Calculated properties

HSE06 hybrid DFT predicts that Sb replacing Ge complexed with a missing Ge atom (Sb_Ge–V_Ge) in tetragonal GeO₂ (charge -2, spin 1/2, about C1 symmetry, nucleus: O with 3 Ge at 1.86 to 1.92 Å, 2.56 Å from the atom with the most spin) has a l = 1 component of the spin population in the atom's PAW sphere of 0.018 electrons. rev-vdW-DF2 gives an ordered monolayer of the alkyne C6H10 (R-C≡CH → RCC* + ½ H2, R = butyl) on clean Au(111) (packing density 5.49 molecules/nm², 2 per supercell) (remark: this kind of calculation missed its lab check; such tilts were far too large; without the herringbone reconstruction) an average inclination of the tails to the substrate normal of 18.5 deg. DD-PBE0 on HSE06 geometries predicts that F on O's site next to Ti on Hf's site in HfO2 (space group Pca21) (charge +2, spin 1/2, on the O site with 3 Hf at a mean 2.10 Å, about C1 symmetry, nucleus: Ti with 6 O at 1.88 to 2.10 Å and 1 F at 2.47 Å, part of the defect, 2.1 Å from the atom with the most spin) (remark: transition-metal guests' couplings missed their lab check; the electron may be partly the host's own; the orbital term is left out, and may be large) has a dipolar hyperfine constant T for ⁴⁷Ti (A∥ = a_iso + 2T) of 0.22 MHz. r2SCAN meta-GGA gives In2O3 (Ia-3) with F on 1.04% of the O sites (4.8×10²⁰ cm⁻³) (periodic array of neutral dopants, at the undoped r2SCAN lattice, no spin-orbit coupling) (remark: not checked against measurements) a free-electron count per dopant of 1. HSE06 on r2SCAN geometries predicts that an O atom (neighbours Zn at 1.90 Å (which has 4 O), Zn at 1.92 Å (4 O), Zn at 1.93 Å (4 O), In at 2.58 Å (6 O); 2.68 Å from the defect) at interstitial H (charge -1; as H on metal; nearest metals Zn at 1.7 Å, In at 2.0 Å, Zn at 2.8 Å, In at 3.3 Å and Zn at 3.4 Å) in amorphous indium gallium zinc oxide with an atomic ratio of In:Ga:Zn = 1:1:4 (remark: such values missed their lab check; a learned potential made the glass; usually not the lowest form at this charge; the sign means little, as η is near 1) has an oxygen-17 quadrupolar coupling C_Q of 2.58 MHz and an asymmetry parameter η of the electric field gradient tensor of 0.90. HSE06 hybrid DFT gives extra O atom at an interstitial site near the amorphous HfO₂/amorphous Al₂O₃ interface (1.7 Å from interface 1 in a-Al₂O₃, coordinated by 2 Al and 1 Hf in the +2 charge state and by 3 Al in the -2 charge state) (remark: one site in one model; its depth differs with its charge; this method missed its lab check) an A_iso(17O) of the atom with the highest spin population, q = -1 of -58.8 MHz. HSE06 hybrid DFT gives Zn on Ga's site in GaAl3P4 (space group P-43m) (an ordered alloy, with the pure elements as reservoirs) (remark: not checked against measurements) a defect formation energy at mid-gap of 0.68 eV, a q minimizing the formation energy E_f(q) at E_F = E_g/2 above the VBM of -1 e and an E_f(q = -1, E_F = E_VBM) of 1.83 eV. LAK on r2SCAN geometries gives an O atom (bonded to 3 Ga at 1.85 to 1.90 Å) (the lower in coupling of 2 such) in a-GaZnO (Ga:Zn = 5:1) (non-defective cell, melt-quench realization 3) (remark: such values missed their lab check; a learned potential made the glass) an oxygen-17 quadrupolar coupling C_Q of 4.71 MHz.